Simulation summary

| compound | system | functional | remark | fraction of the conduction band edge state on cerium [%] | conduction band edge spin splitting (minority minus majority) [eV] |
|---|---|---|---|---|---|
| MgZnO2:Ce (Pmc2₁, No. 26) with Ce substituting for 3.12% of the Zn (6.6×10²⁰ cm⁻³) | non-SOC calculation, ordered alloy host at its undoped r2SCAN lattice constants, periodic neutral impurity array | TASK on r²SCAN geometries | not checked against measurements | 6.1 | 0.026 |